Calculated properties

Mg2NiTa2O8 (C2/m) by DFT-r2SCAN -> density 6.73 g/cm3, energy above the convex hull of competing phases 82 meV atom⁻¹, cohesive energy 6.31 eV per atom